Formula; Space group; System; Theory; Remark; ¹⁷O HFC principal value A_ii (lowest in magnitude) [MHz]; ¹⁷O HFC principal value A_ii (second largest in magnitude) [MHz]; Principal component of A(¹⁷O) with the largest absolute value [MHz]; Core spin-polarisation contribution to A_iso(¹⁷O) [MHz]
polar orthorhombic hafnium(IV) oxide; #29; substitutional Ti on the Hf site (Ti_Hf), charge +1, spin 1/2, about C1 symmetry, nucleus: O with 2 Hf at 2.13 to 2.26 Å, 1 Ti at 2.14 Å and 1 O at 2.29 Å, with the most spin; HSE06 hybrid DFT; "a lower, rearranged state exists; the electron may be partly the host's own"; 33.3; 35.6; -245; 80.7